First-principles data

r2SCAN+rVV10 gives tetrakis(dimethylamido)hafnium adsorbed on a full inhibitor layer of N,N-dimethylaniline (bound by PhNMe2 → C8H10N* + ½ H2; 2.0 per nm²), less one molecule per cell, on clean tungsten (110) surface (1.48 nm² periodic slab model) a shortest N–W distance between the molecule and the surface (N in the molecule, W in the surface) of 2.34 angstrom, a shortest Hf–W distance between the molecule and the surface (Hf in the molecule, W in the surface) of 2.98 angstrom, a vertical position of the precursor's Hf atom relative to the topmost non-hydrogen atom of the unperturbed layer, positive above of -0.5 angstrom and a total Bader charge of the adsorbed molecule of -0.32 e. LAK + Boltzmann transport with a constant mean free path predicts that Ir₃MgSi₇ in R3̄c (r2SCAN-relaxed structure) (remark: not checked against measurements) has an orbital contribution to the transverse MR ratio (3-axis avg., B·λ = 100 T·nm) of 1.7 %, an orbital contribution to the transverse MR ratio (3-axis avg., B·λ = 1000 T·nm) of 29 %, an orbital contribution to the longitudinal magnetoresistance at Bλ = 100 T nm, averaged over x, y and z of 0.84 % and an orbital contribution to the longitudinal magnetoresistance at Bλ = 1000 T nm, averaged over x, y and z of 13 %. RPBE//r2SCAN+rVV10 predicts that the ligand transfer F* + SiHCl(CH3)2 → Cl* + SiHF(CH3)2, which hands Cl to a top Zn atom (originally bonded to 4 F and 1 O) on fluorinated wurtzite ZnO(10-10), with 11.9 F per nm² (1.34 nm² cell) (remark: not checked against measurements; the surface is metastable, as it has a lower form) has an energy of adsorption before the reaction step (negative if bound) of 0.50 eV, an overall reaction energy, separated reactants to separated products of -0.75 eV, an energy of reaction from the isolated reactants to the adsorbed products, without desorption of 0.36 eV and a product desorption energy of -1.12 eV. r2SCAN with a full core hole predicts that an O atom (neighbours Ga at 1.80 Å (which has 4 O), In at 2.14 Å (6 O), In at 2.15 Å (5 O)) in amorphous multicomponent oxide with In, Ga and Zn cations in a mole ratio of 1:2:1 (quenched sample no. 1, free of defects, convolved with a 1 eV broadening function, energies calibrated on the observed peak of ZnO) (remark: not checked against measurements; a learned potential made the glass) has an O K-edge σ_abs at peak 1 of 2 of 0.95 Mb and a cross section at the 2nd of 2 maxima in the O K-edge NEXAFS of 0.84 Mb. r2SCAN+rVV10 predicts that an In atom (bonded to H and 3 Cl) of intact adsorbed InCl3 on H-terminated Si(100)-(2×1) (one H per dimer atom) (θ = 0.85 nm⁻²) (remark: at best metastable, as a reacted form is lower) has an In-H bond distance of 2.00 angstrom, a min. In-Cl bond distance of 2.31 angstrom, a longest In–Cl bond length of 2.33 angstrom and a height relative to the topmost heavy atom of the surface before adsorption of 2.8 angstrom. PW6B95-D3(BJ)//ωB97X-D3(BJ) predicts that the gas-phase ligand exchange Ni(CH2CHCH2)Cp + SiH3N(CH3)2 → Ni(N(CH3)2)Cp + SiH3CH2CHCH2 (remark: not checked against measurements; spin-contaminated; part of the path wasn't followed, so the barrier may be higher) has an activation enthalpy ΔH‡ at 298 K relative to separated reactants (singlet pathway) of 123.8 kJ mol⁻¹. DFT (PBEsol) predicts that wurtzite AlN with Mg on 8.33% of the cation sites and Zr on 8.33% of the cation sites ((0001) film at +2% biaxial strain, one quasi-random Al40Mg4Zr4N48 cell) (remark: not checked against measurements) has an ε⊥(0) relative to c at fixed strain of 9.48 and a static relative permittivity εr along c at constant strain of 12.93. RPBE//rev-vdW-DF2 predicts that the reaction Mo(NH)(PF3)2* → Mo(PF3)2* + NH* on Mo/N-terminated β-Mo2N(001) has an intrinsic activation energy of the surface step, from the adsorbed reactant of 0.86 eV. r2SCAN+rVV10 predicts that a free-standing (100) film of 8 cation layers cut from rock salt (Fm-3m) MgO (2×2 cell, with 2 HF taken up on each face per 35 Å² cell) (remark: not checked against measurements) has a mean cation–anion bond length in cation layer 1 (numbered from the surface, average of the two faces) of 2.074 angstrom, a mean cation–anion bond length in cation layer 2 (numbered from the surface, average of the two faces) of 2.088 angstrom, a mean cation–anion bond length in cation layer 3 (numbered from the surface, average of the two faces) of 2.095 angstrom and a mean cation–anion bond length in cation layer 4 (numbered from the surface, average of the two faces) of 2.094 angstrom. r2SCAN + transition-state theory predicts that hydrogen interstitial defect in amorphous In-Ga-Zn oxide of metal composition In:Ga:Zn = 10:1:1 (177-atom model no. 7) (remark: a learned potential made the glass; the activation energy is too high, to judge by measurements) has a base-10 logarithm of the defect diffusivity in cm²/s at 100 °C in the +1 charge state of -17.4, a base-10 logarithm of the defect diffusivity in cm²/s at 200 °C in the +1 charge state of -13.9, a base-10 logarithm of the defect diffusivity in cm²/s at 300 °C in the +1 charge state of -11.6 and a base-10 logarithm of the defect diffusivity in cm²/s at 400 °C in the +1 charge state of -10.0. scalar-relativistic ωB97M-V gives an isolated Cl⁰–Cd⁰ atom pair (lowest-energy state found, with respect to the isolated atoms) (remark: not checked against measurements; the basis may hold a barely bound electron too tightly) an interaction potential at an internuclear distance of 0.45 Å of 1999.2 eV. DFT (r2SCAN) predicts that an O vacancy with added 2 H near the interface of orthorhombic Hf0.5Zr0.5O2(100) on amorphous SiO2 (0.3 Å into the orthorhombic Hf0.5Zr0.5O2 from interface 1) (remark: one site in one model; a metastable level in HSE06; the passivant doesn't stay bonded at the defect; the same calculation in HSE06 missed its lab check) has a trap level Et(+4/+3) referenced to EV of orthorhombic Hf₀.₅Zr₀.₅O₂ of 3.91 eV and a trap level Et(+3/+2) referenced to EV of orthorhombic Hf₀.₅Zr₀.₅O₂ of 0.05 eV. r2SCAN-D4//ωB97X-D3(BJ) predicts that gaseous CHFClBr (name: bromochlorofluoromethane) (remark: not checked against measurements; not a one-electron transition, so may not be a spectrum's first strong band) has a VDE of the anionic complex of weakly interacting fragments of 3.50 eV. hybrid DFT (HSE06) predicts that the nitrogen-nitrogen pair (Nᵢ–Nᵢ) in GaN (charge +1, spin 1/2, about C1 symmetry, nucleus: Ga with 4 N at 1.93 to 1.94 Å, 2.72 Å from the atom with the most spin) (remark: the isotropic part lacks core polarization) has a Fermi contact term for ⁶⁹Ga of 53.1 MHz and a dipolar hyperfine coupling T(⁶⁹Ga) (A∥ = A_iso + 2T) of 3.74 MHz. r2SCAN+rVV10//rev-vdW-DF2 gives the splitting of surface-bound SiH₂Cl₂ into surface-bound SiH₂Cl and one chlorine adatom on the silicon/titanium-terminated (131) face of C54 TiSi₂ (a-axis shortest, c-axis longest) (remark: the same calculation in rev-vdW-DF2 missed its lab check; it probably has a faster way to split) an intrinsic activation energy of the surface step, from the adsorbed reactant of 0.44 eV and an Ea,app (from the gas-phase reactant) of -1.22 eV. DFT (r2SCAN) predicts that the aluminum-oxygen pair (Al_Ga–Oᵢ) in ZnGaInO₄ in P2/m (cation-ordered supercell, global-minimum configuration found per charge state) (remark: one charge would lose its carrier to a band; not checked against measurements) has a (2+/+) charge transition level above the VBM of -0.66 eV, a rate of change with pressure of ET − EV for the (+2/+1) level of -21 meV/GPa and a rate of change with pressure of EC − ET for the (+2/+1) level of 40 meV/GPa. HSE06 on r2SCAN+rVV10 geometries gives the tetragonal P42/nmc phase of HfO₂ with La (6.25% of cation sites) and Al (6.25% of cation sites), charge-balanced by vacancies on 3.12% of the O sublattice (zero stress, one Hf₂₈La₂Al₂O₆₂ special quasirandom structure (SQS)) (remark: not checked against measurements; the polar phase is strongly distorted; the tetragonal cell is distorted, and is tetragonal only on average) a highest occupied state relative to that of the ferroelectric Pca2_1 phase (anion alignment) of -0.18 eV and a ΔEC relative to the polar Pca21 phase (aligned at the anions) of 0.20 eV. RPBE ΔSCF on r2SCAN+rVV10 geometries gives a Cl atom (in Cl2MoO; bonded to Mo) of reacted MoOCl4 (split into Cl2MoO (on Co) and 2 × Cl (on Co)) on adsorbate-free Co(0001) (θ = 1.19 nm⁻²) (remark: its lab check passed, but had no case like this; other products may be lower) a Cl 2p3/2 core-level binding energy relative to EF (calibrated against one experimental peak) of 198.24 eV. hybrid DFT (HSE06) predicts that oxygen substituting for nitrogen (O_N) in orthorhombic Ta₃N₅ (occupying 8f with 3 Ta neighbours at an average 2.01 Å) (remark: a further charge may be stable; this method missed its lab check) has a q_max (stable charge states) of 1 e and a minimum stable charge q_min of 0.00 e. transition-state theory on HSE06-D3(BJ)//r2SCAN+rVV10 predicts that MoO2Cl2 adsorbed on a full inhibitor layer of (dimethylamino)trimethylsilane (bound by SiMe3(NMe2) + H* → SiC3H9* + C2H7N; 2.8 per nm²), less one molecule per cell, on amorphous SiO2 with 4.1 OH per nm² (1.45 nm² cell, gas at 10 Pa) (remark: not checked against measurements; one patch of a glass that a learned potential made; the slab has a lower form; with estimated vibrations) has a log10 θeq of the intact molecule at 400 °C, neglecting reactions of -8.8. r2SCAN+rVV10 predicts that octafluorocyclobutane adsorbed on β-Si3N4(0001) with 6.0 NH2 and 6.0 NH per nm² (coverage 0.67 per nm², intact) has a Bader charge on the adsorbate (net, positive for electron loss) of -0.07 e and a vacuum level shift ΔE_vac due to adsorption of 0.19 eV. ωB97M-V//ωB97X-D3(BJ) predicts that the gas-phase formation of AlH(HCOO)(CH₃) and CH₄ from AlH(CH₃)₂ and HCOOH by protonolysis has a H(products) − H(reactants) at 298 K of -210.7 kJ mol⁻¹, a Gibbs free energy of the products relative to the reactants at 100 °C and 1 bar of -193.1 kJ mol⁻¹, a Gibbs free energy of the products relative to the reactants at 200 °C and 1 bar of -188.9 kJ mol⁻¹, a Gibbs free energy of the products relative to the reactants at 300 °C and 1 bar of -184.6 kJ mol⁻¹ and a Gibbs free energy of the products relative to the reactants at 400 °C and 1 bar of -180.4 kJ mol⁻¹. CCSD(T)//ωB97X-D3(BJ) predicts that electron-attachment-induced dissociation of gaseous CrH into H⁻ and a neutral chromium atom (remark: not checked against measurements) has a thermodynamic threshold (T = 0 K) of 1.50 eV. DFT (PBEsol) predicts that a vacancy on the hcp Ru(101̄0) surface (bulk-truncated surface, most stable termination) (remark: not checked against measurements) has a formation energy, with the bulk as the reference state of 1.14 eV. r2SCAN on r2SCAN+rVV10 geometries predicts that V-doped 2H-MoS₂ (P63/mmc) with 4.17% of Mo sites substituted (7.7×10²⁰ cm⁻³) (layered bulk, periodic dopants (q = 0), undoped r2SCAN+rVV10 cell, w/o SOC) (remark: not checked against measurements) has a v_doped/v_undoped (band velocity at the Fermi surface, supercell folding corrected) of 0.95, a Bloch spectral weight of the unfolded band at the Fermi level EF of 88 %, a V-projected weight of the band at EF of 9.4 % and a replaced-atom character of the undoped band at the Fermi surface of 2.9 %. ωB97X-D3(BJ) gives gaseous Ge(OMe)⁻ (triplet, anion of: methoxogermanium) a R_Ge–O of 1.887 angstrom. HSE06 ΔSCF on r2SCAN+rVV10 geometries predicts that an S atom (bonded to H and C, and to Hf of the surface; donating an H bond to O) of intact adsorbed EtSH on clean (1̄11) face of HfO₂ in the monoclinic phase (θ = 0.76 nm⁻²) (remark: not checked against measurements; at best metastable, as a reacted form is lower) has a S 2p3/2 CLS (ref. S bonded to H and C in EtSH gas) of -0.74 eV. DFT-LDA predicts that perovskite CaTiO₃ with 2 Nb substituting for Ti and 1 Ca vacancy per 8 formula units (zero-stress geometry in P1, lowest-energy atomic arrangement found, axes chosen so that apc ≤ bpc ≤ cpc) (remark: the same calculation in PBEsol on the r2SCAN+rVV10 structure missed its lab check) has an electronic contribution to the permittivity along a of 6.16, an ε∞ along b of 6.02 and an optical-frequency dielectric constant for E ∥ c of 6.12. scalar-relativistic Hartree-Fock gives an isolated Li⁰–C⁰ atom pair (lowest-energy state found, with respect to the isolated atoms) (remark: not checked against measurements) an interaction potential at an internuclear distance of 0.25 Å of 345.1 eV, an interaction potential at an internuclear distance of 0.3 Å of 233.5 eV, an interaction potential at an internuclear distance of 0.35 Å of 162.3 eV, an interaction potential at an internuclear distance of 0.4 Å of 115.5 eV, an interaction potential at an internuclear distance of 0.45 Å of 84.29 eV and an interaction potential at an internuclear distance of 0.5 Å of 63.03 eV. hybrid DFT (HSE06) gives a boron-site vacancy (V_B) in h-BN in P6₃/mmc (at the measured lattice, charge -1, spin 1, about D3h symmetry, nucleus: N with 2 B at 1.40 Å, with the most spin, mean of 3 alike) an integrated p spin density inside the atomic PAW sphere of 0.417 electrons. LAK on r2SCAN geometries predicts that an O atom (bonded to 2 In and 3 Zn; to 2 In and 2 Zn without the defect; 3.19 Å from the defect) at an O vacancy (charge 0; the missing O was bonded to 2 In and 2 Zn; nearest metals Zn at 1.7 Å, In at 2.2 Å, In at 2.6 Å, Zn at 3.0 Å and Ga at 3.1 Å) in amorphous multicomponent oxide with In, Ga and Zn cations in a mole ratio of 1:1:2 (remark: such values missed their lab check; a learned potential made the glass) has a C_Q (e²qQ/h) of ¹⁷O of 1.86 MHz. DD-PBE0 on HSE06 geometries predicts that the oxygen-oxygen pair (Oᵢ–Oᵢ) in ZrHfO₄ in Pc (polar orthorhombic phase, Hf and Zr in alternate (001) planes, charge -1, spin 1/2, about C1 symmetry, nucleus: Hf with 7 O at 2.06 to 2.24 Å, 2.06 Å from the atom with the most spin) (remark: this charge is never the stable one; the isotropic part lacks core polarization) has an isotropic hyperfine coupling constant of ¹⁷⁷Hf of -11.3 MHz and a ¹⁷⁷Hf dipolar HFC A_dip (A∥ = A_iso + 2A_dip) of -0.41 MHz.